Simulation summary

DFT-PBEsol run on TiO2 in the rutile structure with Al on 1 of the Ti sites and H on 1 of the interstitial sites in 8 formula units, (101) epilayer commensurately strained on RuO2, most stable atomic arrangement identified, sp. gr. P1 (remark: not checked against measurements; for one orientation of the dopants; the film keeps a shear from its dopants' order) finished: strain imposed on the film's plane through the basal lattice constant (positive if tensile) = -2.63 %, strain imposed on the film's plane through lattice constant c (positive if tensile) = 5.41 %